rhombohedral Sr<sub>2</sub>Mg<sub>3</sub>In (R-3m) | r²SCAN | reflectance at 450 nm: 50 % | reflectance at 550 nm: 69 % | reflectance at 633 nm: 71 % | reflectance at 650 nm: 70 %